DFT results

Cr$_2$InNa$_3$O$_6$ [C2/m, No. 12] by r2SCAN+U -> conduction-band effective mass 2.30 m₀
Sc4RuRh3 [Pmmm] by r2SCAN -> unscreened Drude plasma frequency ħω_p 4.81 eV, minimum Drude plasma frequency over polarization directions 4.65 eV, lowest plasmon frequency 11.04 eV, −ε$_1$/ε$_2$ at 633 nm 0.51, solar absorptance α$_s$ (opaque) 41 %, visible light transmission (VLT) through a 10 nm film 43 %
IrZr$_4$Si [P4/mcc, No. 124] by r2SCAN -> reflectance (λ = 450 nm) 43 %, reflectance (λ = 550 nm) 55 %, reflectance (λ = 633 nm) 55 %, reflectance (λ = 650 nm) 56 %
GaMgLa$_6$ [I4/mmm, No. 139] by r2SCAN -> per-atom electron population of the occupied Ga(4p) states 2.2, E$_F$-referenced center of mass of the occupied Ga 4p partial DOS -1.39 eV